Simulation summary

Ruddlesden-Popper Ca5Hf4O13 (stress-free) was studied in r2SCAN+rVV10 (remark: not checked against measurements), where its E − E(4 perovskite CaHfO3 + 1 rock-salt CaO) equals 298.5 meV per formula unit.